Calculated properties

DD-PBE0 on HSE06 geometries run on zinc-blende SiC, Ag replacing Si, 3C polytype, charge +1, spin 1, about C3v symmetry, nucleus: C with 4 Si at 1.88 to 1.89 Å, 2.91 Å from the atom with the most spin, mean of 6 alike finished: isotropic ¹³C hyperfine coupling a = 6.60 MHz, axial ¹³C hyperfine coupling b (A∥ = a + 2b) = 2.31 MHz, net spin on the atom (in its Voronoi cell) = 0.041 electrons
hybrid DFT (HSE06) run on C (Fd-3m), Si on C's site next to a vacancy of C, charge +1, spin 1/2, about C2h symmetry, nucleus: C with 4 C at 1.53 to 1.54 Å, 2.46 Å from the atom with the most spin, mean of 4 alike finished: isotropic ¹³C hyperfine coupling a = 7.23 MHz, axial ¹³C hyperfine coupling b (A∥ = a + 2b) = 2.80 MHz, net spin on the atom (in its Voronoi cell) = 0.018 electrons, net s spin on the atom (in its PAW sphere) = 0.001 electrons, net p spin on the atom (in its PAW sphere) = 0.013 electrons